Simulation summary

hexagonal GdNb4Se8 [P6_3/mmc, hexagonal] was studied in r²SCAN (remark: the magnetic order is undecided), where its magnetic moment equals 0.6 μB per atom.